r2SCAN-D4//ωB97X-D3(BJ) run on gas-phase dissociative ionization e⁻ + TaCl(NMe2) → TaCl + NMe2⁺ + 2 e⁻ (remark: not checked against measurements; a ground state's spin is unsure; the ion is taken intact, though it has a lower isomer) finished: 0 K thermochemical threshold energy = 13.05 eV
r²SCAN run on interfacial P at coincident Ru(0001)/low-quartz SiO2(0001) (O-terminated), most open Ru site, solute density 1/0.82 nm⁻², coincidence cell 13:4, twist 13.9°, ε(SiO2) = -0.9%, -0.9% (remark: not checked against measurements; an idealized interface, with no sites tried inside the SiO2) finished: segregation energy relative to a substitutional site in bulk Ru (negative = favorable segregation) = -1.60 eV